First-principles data

Compound & Symmetry & Case & measured & Functional & Remark & Result \\
\hline
decomposition of surface-bound SiH2I2 to surface-bound SiHI2 and H on Si-terminated PtSi(011) (b < a < c) bearing an I precoverage of 6.3 per nm² & - & slab cell with a surface area of 1.58 nm² & - & harmonic transition-state theory on RPBE//rev-vdW-DF2 & the surface itself rearranges; the reactant is unbound in this method, so this means little & log10 of the forward rate constant in s⁻¹ (200 °C) -21.0; log10 of the forward rate constant in s⁻¹ (300 °C) -15.1; log10 of the forward rate constant in s⁻¹ (400 °C) -11.0 \\
dissociation of adsorbed SiHOC(CH3)(CHC(CH3)(O)) into adsorbed acetylacetonate (acac) and adsorbed SiH on the Co/Si-terminated (110) surface of CoSi2 & - & acac: acetylacetonate & - & optB88-vdW//rev-vdW-DF2 & the same calculation in rev-vdW-DF2 missed its lab check; the surface itself rearranges; only an estimate, as no saddle converged & activation barrier from the adsorbed reactant 0.31 eV \\
perovskite-type BaTiO3 in which bismuth replaces 2 of the barium atoms and scandium replaces 2 of the titanium atoms in 8 formula units & - & Cm structure, one quasi-random supercell, no external stress, pseudo-cubic axes a, b, c from shortest to longest & - & DFT-PBEsol & not checked against measurements; includes local shifts around the defects & mean polar displacement of Ti along a 0.042 Å; mean polar displacement of Ti along b 0.042 Å; mean polar displacement of Ti along c 0.244 Å \\
β-Si3N4(10-10) with 4.5 × 10¹⁴ NH2/cm² and 4.5 × 10¹⁴ NH/cm² & - & etch step (*N)3Si(NH2) + HF(g) + HF(g) → (*N)3SiF + HF(g) + NH3(g) (HF replacing NH2, with a second HF as the proton's relay), A_cell = 1.32 nm² & - & HSE06-D3(BJ)//r2SCAN+rVV10 & r2SCAN+rVV10 missed its lab check on barriers; a higher saddle may lie on the way; the saddle covers only a later part of the step; the saddle covers only part of the step & activation barrier (from the adsorbed state) 1.14 eV; transition-state energy (relative to the separated reactants) -0.71 eV; reverse barrier (from the adsorbed products) 1.08 eV \\
adsorbed AlCl2F on Al-terminated NiAl(100) & - & - & - & detailed balance with unit sticking on rev-vdW-DF2 & this method missed its lab check on binding energies & log10 of the desorption rate constant in s⁻¹ (200 °C) -11.5; log10 of the desorption rate constant in s⁻¹ (300 °C) -6.6; log10 of the desorption rate constant in s⁻¹ (400 °C) -3.1 \\
amorphous phase of In-Ga-Zn-O with 3:1:1 cation stoichiometry & - & O atom (bonded to 2 In and 1 Ga; 3.19 Å from the defect) at an O vacancy holding one H (charge +1; as H on metal; the missing O was bonded to 3 In and 1 Zn; nearest metals In at 2.1 Å, In at 2.2 Å, Zn at 2.6 Å, In at 2.7 Å and Zn at 2.9 Å) & - & HSE06 on r2SCAN geometries & such values missed their lab check; a learned potential made the glass & quadrupole coupling C_Q of ¹⁷O 5.67 MHz \\
4H-carborundum & P63mc & Mg–O defect pair (Mg_Si–O_C), 4H polytype, charge -1, spin 1/2, on the hexagonal site of C and the quasi-cubic site of Si, about Cs symmetry, nucleus: Si with 4 C at 1.88 to 1.90 Å, 2.72 Å from the atom with the most spin, mean of 2 alike & - & DD-PBE0 on HSE06 geometries & the isotropic part lacks core polarization & isotropic ²⁹Si hyperfine coupling a -32.5 MHz; axial ²⁹Si hyperfine coupling b (A∥ = a + 2b) -1.32 MHz \\
a 6-layer stack of BN in Ab Ca Ab Bc Ca Ab stacking & - & sites lettered from the bottom, anions in capitals & - & DFT (LDA) & not checked against measurements; the LDA lacks long-range dispersion & interlayer binding energy (per interface) 10.28 meV/Å² \\
VC (vanadium(IV) carbide) & Fm-3m & (100) facet, 16.6 Å slab model cleaved across an interlayer gap of 2.07 Å, relaxed with (1×1) periodicity, each face ending in V and C atoms & VC (Fm-3m): work function 3.85 eV (298 K) & DFT-r2SCAN & - & work function 4.27 eV \\
As dangling bond backed by one each of Al, Ga and In, with an Br atom added, near the interface of Al2O3 on As-terminated In0.5Ga0.5As(001) & - & site in In0.5Ga0.5As, distance to interface 2 = 0.8 Å, lower (001) face with As termination, next to Al2O3 & - & HISS & one site in one model; the site was built around H, so may be tight; a lower structure may be missing; the passivant doesn't stay bonded at the defect; the defect moves or rebonds away from this site; not checked against measurements & binding energy (positive if bound) relative to a free Br atom (charge -1 before and after) 2.69 eV; binding energy (positive if bound) relative to a free Br atom (Fermi level at the CBM of In0.5Ga0.5As) 2.69 eV \\
Si4O5N2 glass & - & reaction Si-N + HBr → Si-Br + H-N of one molecule with one Si-N bond, cleavage of one 1.75 Å bond selected for a low-lying TS, attacked Si coordinated to 2 O and 2 N, departing N to 3 Si at 115° and 129° relative to the cleaved bond & - & PBE0-D3(BJ) on r2SCAN+rVV10 geometries & a learned potential made the glass & theoretical gap of the cell at Γ (before the molecule comes) 6.73 eV; theoretical gap of the cell at Γ (with the molecule beside it, before it reacts) 6.73 eV \\
the reactant complex of the gas-phase abstraction Al(C2H5)3 + H → Al(C2H4)(C2H5)2 + H2 & - & doublet & - & ωB97M-V//ωB97X-D3(BJ) & not checked against measurements & enthalpy at 298 K relative to the separated reactants -69.5 kJ/mol \\